crystal & space group & theory & result \\
\hline
α-PbO2-type tin dioxide & Pbcn, #60 & r²SCAN & wave-like tunneling fraction of the lattice thermal conductivity at 300 K from the Boltzmann transport equation with r2SCAN 1 %; lattice thermal conductivity anisotropy κ$_{max}$/κ$_{min}$ at 300 K (r2SCAN) 1.3; r2SCAN phonon thermal conductivity κ$_{ph}$ in the direction of poorest heat conduction at 300 K 24.66 W m-1 K-1; mode-averaged phonon linewidth normalized by frequency at 300 K with the r2SCAN meta-GGA 0.7 %; lattice thermal conductivity along the most conductive direction at 300 K (BTE, r2SCAN) 31.09 W m-1 K-1; thermal-conductivity-weighted median phonon mean free path at 300 K from r2SCAN BTE calculations 94.3 nm \\
Mg7H12F2 & C2/m & HSE06 & calculated electronic band gap 5.84 eV \\